Calculated properties

At the r2SCAN level, La2CuSbS6 (No. 14) shows an electric field gradient V_zz at La of -5.75 ×10²¹ V/m², a lanthanum electric field gradient (EFG) asymmetry parameter of 0.47, a magnitude of C_Q(La) of 28.6 MHz, a highest La NQR frequency of 6.00 MHz, an electric field gradient V_zz at Cu of 1.81 ×10²¹ V/m² and a copper electric field gradient (EFG) asymmetry parameter of 0.62.

At the r2SCAN level, CaNi2In2 intermetallic (No. 12) shows a reflectivity for light of wavelength 450 nm of 49 %, a reflectivity for light of wavelength 550 nm of 57 %, a reflectivity for light of wavelength 633 nm of 63 % and a reflectivity for light of wavelength 650 nm of 64 %.